Q: What does r2SCAN+rVV10 give for polar orthorhombic (Pca21) HfO2 with Lu on 12.5% of the cation sites and Ta on 12.5% of the cation sites (cell and ions relaxed to zero stress, single Hf24Lu4Ta4O64 SQS cell, single-domain state, 1 along the long axis, 3 along P measured from the fluorite phase) (remark: not checked against measurements)?
A: The elastic stiffness coefficient c44 (Voigt notation) is 95 GPa, the elastic stiffness coefficient c55 (Voigt notation) is 94 GPa and the elastic stiffness coefficient c66 (Voigt notation) is 136 GPa.

Task: estimate the r2SCAN+rVV10 result for Pca2₁ HfO2 with 18.8% Fe on cation sites, compensated by vacancies on 4.69% of O sites (cell and ions relaxed to zero stress, single Hf26Fe6O61 SQS cell, single-domain state, 1 along the long axis, 3 along P measured from the fluorite phase) (remark: not checked against measurements).
Answer: elastic stiffness coefficient c44 (Voigt notation) 68 GPa, elastic stiffness coefficient c55 (Voigt notation) 54 GPa and elastic stiffness coefficient c66 (Voigt notation) 98 GPa

Q: What does r2SCAN+rVV10 give for Pca2₁ ZrO2 with 3.12% Mg on cation sites, compensated by vacancies on 1.56% of O sites (ε_biax = -2%, (111) film, one Zr31MgO63 SQS, monodomain, axes: 1 long, 3 along P (P = 0 in fluorite)) (remark: not checked against measurements)?
A: The elastic stiffness coefficient c44 (Voigt notation) is 84 GPa, the elastic stiffness coefficient c55 (Voigt notation) is 89 GPa and the elastic stiffness coefficient c66 (Voigt notation) is 123 GPa.

Q: What does r2SCAN+rVV10 give for ZrO2 (polar orthorhombic, Pca2_1) co-doped with Y on 6.25% and Si on 3.12% of cation sites, with charge-compensating vacancies on 1.56% of the O sublattice (cell and ions relaxed to zero stress, single Zr29Y2SiO63 SQS cell, single-domain state, 1 along the long axis, 3 along P measured from the fluorite phase) (remark: not checked against measurements)?
A: The elastic stiffness coefficient c44 (Voigt notation) is 70 GPa, the elastic stiffness coefficient c55 (Voigt notation) is 65 GPa and the elastic stiffness coefficient c66 (Voigt notation) is 102 GPa.

Q: What does DFT (r2SCAN) give for vacancy-compensated, anion-doped Pca2₁ Hf0.5Zr0.5O2 with N on 3.12% of anion sites and 1.56% of O sites empty (ε_biax = 0%, (001) film, one Hf16Zr16O61N2 SQS, monodomain, axes: 1 long, 3 along P (P = 0 in fluorite)) (remark: not checked against measurements)?
A: The elastic stiffness coefficient c44 (Voigt notation) is 86 GPa, the elastic stiffness coefficient c55 (Voigt notation) is 84 GPa and the elastic stiffness coefficient c66 (Voigt notation) is 119 GPa.

Q: What does DFT (r2SCAN) give for HfO2 (polar orthorhombic, Pca2_1) co-doped with La on 3.12% and Sc on 3.12% of cation sites, with charge-compensating vacancies on 1.56% of the O sublattice (cell and ions relaxed to zero stress, single Hf30LaScO63 SQS cell, single-domain state, 1 along the long axis, 3 along P measured from the fluorite phase) (remark: not checked against measurements)?
A: The elastic stiffness coefficient c44 (Voigt notation) is 92 GPa, the elastic stiffness coefficient c55 (Voigt notation) is 85 GPa and the elastic stiffness coefficient c66 (Voigt notation) is 122 GPa.

Q: What does DFT-PBEsol give for polar orthorhombic HfO2 (space group Pca2_1) with 6.25% of the cations replaced by Ta and 3.12% of the anions replaced by N (cell and ions relaxed to zero stress, single Hf30Ta2O62N2 SQS cell, single-domain state, 1 along the long axis, 3 along P measured from the fluorite phase) (remark: not checked against measurements)?
A: The elastic stiffness coefficient c44 (Voigt notation) is 91 GPa, the elastic stiffness coefficient c55 (Voigt notation) is 92 GPa and the elastic stiffness coefficient c66 (Voigt notation) is 132 GPa.

Q: What does hybrid DFT (HSE06) give for Pca2₁ HfO2 with 9.38% Ca on cation sites, compensated by vacancies on 4.69% of O sites (cell and ions relaxed to zero stress, single Hf29Ca3O61 SQS cell, single-domain state, 1 along the long axis, 3 along P measured from the fluorite phase) (remark: not checked against measurements; the polar phase is strongly distorted; a more distorted form of the stress-free polar phase is lower)?
A: The elastic stiffness coefficient c44 (Voigt notation) is 60 GPa, the elastic stiffness coefficient c55 (Voigt notation) is 55 GPa and the elastic stiffness coefficient c66 (Voigt notation) is 79 GPa.

Q: What does r2SCAN+rVV10 give for Pca2₁ Hf0.5Zr0.5O2 with 18.8% In on cation sites, compensated by vacancies on 4.69% of O sites (cell and ions relaxed to zero stress, single Hf13Zr13In6O61 SQS cell, single-domain state, 1 along the long axis, 3 along P measured from the fluorite phase) (remark: not checked against measurements; the polar phase is strongly distorted; a more distorted form of the stress-free polar phase is lower)?
A: The elastic stiffness coefficient c44 (Voigt notation) is 65 GPa, the elastic stiffness coefficient c55 (Voigt notation) is 62 GPa and the elastic stiffness coefficient c66 (Voigt notation) is 83 GPa.

Task: estimate the DFT (LDA) result for Pca2₁ Hf0.5Zr0.5O2 with 6.25% La on cation sites, compensated by vacancies on 1.56% of O sites (ε_biax = -1%, (001) film, one Hf15Zr15La2O63 SQS, monodomain, axes: 1 long, 3 along P (P = 0 in fluorite)) (remark: not checked against measurements).
Answer: elastic stiffness coefficient c44 (Voigt notation) 87 GPa, elastic stiffness coefficient c55 (Voigt notation) 88 GPa and elastic stiffness coefficient c66 (Voigt notation) 124 GPa

Q: What does DFT (LDA) give for 12.5% Ce-substituted polar orthorhombic HfO2 (space group Pca21), clustered dopant configuration (at zero stress, Hf28Ce4O64 supercell without domain walls, tensor axes: 1 long axis, 3 along P (P = 0 in fluorite)) (remark: not checked against measurements)?
A: The elastic stiffness coefficient c44 (Voigt notation) is 89 GPa, the elastic stiffness coefficient c55 (Voigt notation) is 90 GPa and the elastic stiffness coefficient c66 (Voigt notation) is 126 GPa.

Q: What does hybrid DFT (HSE06) give for Pca2₁ Hf0.5Zr0.5O2 with 6.25% Sr on cation sites, compensated by vacancies on 3.12% of O sites (cell and ions relaxed to zero stress, single Hf15Zr15Sr2O62 SQS cell, single-domain state, 1 along the long axis, 3 along P measured from the fluorite phase) (remark: not checked against measurements)?
A: The elastic stiffness coefficient c44 (Voigt notation) is 87 GPa, the elastic stiffness coefficient c55 (Voigt notation) is 69 GPa and the elastic stiffness coefficient c66 (Voigt notation) is 99 GPa.